Within r2SCAN, Ba4AsBr5 (Immm, #71) (remark: doubtful) is found to have an orientationally averaged effective hole mass (harmonic average) of 2.795 m_e.
SrSnN$_2$ (I-42d, tetragonal) was studied in r2SCAN, where its orientationally averaged effective hole mass (harmonic average) equals 0.739 m_e.
Within r2SCAN, NaSr$_2$RbCl$_6$ (R3, rhombohedral) (remark: doubtful) is found to have an orientationally averaged effective hole mass (harmonic average) of 4.361 m_e.
Within SG4, BeZnS$_2$ (Pmn2$_1$, orthorhombic) (remark: doubtful) is found to have an orientationally averaged effective hole mass (harmonic average) of 0.713 m_e.